Formula	Case	Functional	Remark	Result
β-phase ZrF$_{4}$($\bar{1}$11)	ligand transfer F* + B(CH3)3 → CH3* + BF(CH3)2, which hands CH3 to a top Zr atom (originally bonded to 6 F), 1.80 nm^2 surface supercell	r²SCAN+rVV10	-	length of the newly formed C-Zr bond in the product 2.18 Å
the reaction Al(hfac)(CH3)2* → Al(hfac)(CH3)* + CH3* on Rh(111)	hfac: hexafluoroacetylacetonate	optB88-vdW//rev-vdW-DF2	the same calculation in rev-vdW-DF2 missed its lab check; a bond is so stretched that an adsorbate may be little more than its pieces	forward barrier E$_{a}$,fwd, referenced to the adsorbed reactant 0.10 eV